Computed values

Ba2LaInO5 [Cmc21]; r²SCAN shifted to the HSE06 gap; photon energy hν at the 1 per micron onset of direct absorption 4.20 eV; theoretical E_onset − E_g 0.34 eV; photon energy hν at the 10 per micron onset of direct absorption 5.02 eV; direct absorption coefficient at 589 nm 0.00 per μm; theoretical maximum power conversion efficiency of a 0.5 μm thick solar cell from direct absorption 0.0 %